Simulation summary

Within r²SCAN+rVV10, α-quartz SiO2(10-10) with 7.6 vicinal silanols per nm², after replacing 0.8 OH per nm² by F (1.31 nm² slab cell) is found to have a HOMO level of the slab's upper half relative to vacuum of -8.41 eV and a CBM of the slab's upper half vs. vacuum of -1.62 eV.
Within HSE06-D3//r²SCAN+rVV10, CH₄ on the clean TiO₂-terminated tetragonal SrTiO₃(001) surface (adsorbed without dissociation, 0.83/nm²) (remark: the real surface's reconstruction is left out) is found to have an adsorption energy, defined as E(adsorbate/surface) − E(surface) − E(free adsorbate) of -0.29 eV.
Zn-site Sn in MgZnO₂ [Pmc2₁, #26] (alloy with an ordered atomic arrangement) was studied in G0W0@r²SCAN + r²SCAN relaxation energies (remark: an unsure finite-size correction; the host's gap may be too narrow; not converged with the cell's size; not checked against measurements), where its trap level Et − Ev (2+/+) equals 3.25 eV.
Within HSE06//r²SCAN+rVV10, the removal of one surface atom as AsCl3(g) on initially bare GaAs(110), after adsorbing 8.9 HCl per nm² (1.35 nm² cell) (remark: not checked against measurements; a rebuilt layer, which a real surface needn't reach; an upper bound) is found to have a removal energy of the most easily removed site found, with surface species providing any ligands of 4.78 eV.